Simulation summary

At the DFT (r2SCAN) level, L12 Pd3Sn shows a net magnetization of 0.00 Bohr magnetons per atom. At the r²SCAN+rVV10 level, BiPtS3 (space group P4/nmm) shows an atomic volume of 19.4 Å³ per atom. At the DFT (r2SCAN) level, Sc4FeSi (space group #97) shows a largest atomic magnetic moment of 2.27 Bohr magnetons, a saturation magnetisation μ_0M_s of 0.03 T, a Fermi-level spin polarization magnitude of 38 % and an energy change from FM to the most stable non-FM ordering of 34 meV per magnetic atom. At the DFT (r2SCAN) level, Mn2PdAu (space group #139) shows an atomic volume of 15.6 Å³ per atom. According to r²SCAN+rVV10, a Cs4Pt(N3)2(001) slab (space group #122) has a valence band maximum below the vacuum level of 3.17 eV. According to DFT (r2SCAN), a Ni2RhIn3(041) slab (space group #65) (spin-unpolarized) has an electron work function of 4.39 eV. At the DFT (r2SCAN) level, Ca2La3Ge5 (space group #194) shows a ρ_calc of 4.92 g/cm^3, a formation energy with respect to competing phases of 195 meV per atom, a cohesive energy of 4.23 eV per atom and a density of states at the Fermi level of 0.96 per eV per atom. At the r²SCAN+rVV10 level, NbAl2C3 (space group #143) shows a ρ_calc of 4.05 g/cm^3, a formation energy with respect to competing phases of 240 meV per atom, a cohesive energy of 6.34 eV per atom and a density of states at the Fermi level of 0.23 per eV per atom. According to DFT (r2SCAN), AcPtBi (space group #194) has a calculated energy band gap of 0.00 eV. At the optB86b-vdW level, Ti2C (space group #164) shows a ρ_calc of 4.56 g/cm^3, a formation energy with respect to competing phases of 60 meV per atom and a density of states at the Fermi level of 0.61 per eV per atom. According to r²SCAN+DMFT at 600 K with a fixed double counting, Ti3OsIr (space group #123) has a percentage of magnetic-ion-derived states at the poorer edge of the DMFT gap Eg, reported as 0 if Eg is zero or set by a wide band of 0.00 %. At the r²SCAN+U level, NiCoScF7 (space group #33) shows a largest atomic magnetic moment of 2.64 Bohr magnetons, a saturation magnetisation μ_0M_s of 0.00 T and an energy change from FM to the most stable non-FM ordering of -9 meV per magnetic atom. According to r²SCAN+rVV10, InAl4As5 (space group #4) has a ρ_calc of 4.19 g/cm^3, a formation energy with respect to competing phases of 3 meV per atom and a cohesive energy of 3.85 eV per atom. At the r²SCAN+rVV10 level, AlTiS3 (space group #13) shows a largest atomic magnetic moment of 1.02 Bohr magnetons, a saturation magnetisation μ_0M_s of 0.01 T, a Fermi-level spin polarization magnitude of 32 % and an energy change from FM to the most stable non-FM ordering of -89.7 meV per magnetic atom. According to DFT (r2SCAN), Mg2Ge3O8 (space group #12) has a modulus of elasticity in shear of 65 GPa and a Young's modulus of 171 GPa. According to DFT (r2SCAN), LaAl4Si3 (space group P-1) has a ρ_calc of 3.17 g/cm^3, a formation energy with respect to competing phases of 81 meV per atom, a cohesive energy of 4.24 eV per atom and a density of states at the Fermi level of 0.21 per eV per atom.